DFT results

1. hydroxylated wurtzite ZnO(0001), with 5.6 bridging OH per nm², surface Zn atom (bonded to 3 O, and to C of the adsorbate; 1.2 Å below the adsorbate-free surface's top heavy atom) beside intact adsorbed acetylacetone (enol), coverage 0.92 per nm²: HSE06 ΔSCF on r2SCAN+rVV10 geometries (remark: the slab has an unscreened polarization field; the slab's own field lowers the top's lines by roughly 0.2 eV against the substrate's; at best metastable, as a reacted form is lower; a bond of the surface opens) core-level Zn 2p3/2 binding-energy shift (relative to the substrate's own line) 0.30 eV